When the (110) tetragonal Ir₅Ru surface (space group P4/mmm) (7.6 Å thick) is calculated with mBEEF (remark: doubtful: it includes the strain energy of another functional's geometry), the surface energy is 3.28 J/m2.
We ran DFT (r2SCAN) on the (100) tetragonal CoGeZr surface (space group P4/nmm) (13.3 Å thick) and found that its surface energy is 2.13 J/m2.